Computed values

With r²SCAN, we obtain for the (0 1 0) surface plane of Sc6Te3SeS2 in C2/m (5.8-Å-thick slab) a DOS within ~0.2 eV of EF of 0.664 states/eV per atom.
With HISS, we obtain for a thin (0001)-oriented layer of Mo3BaTe3 (thickness ≈ 11 Å, Ca substituted for the outermost Ba) a theoretical VBM–CBM gap of 0.00 eV.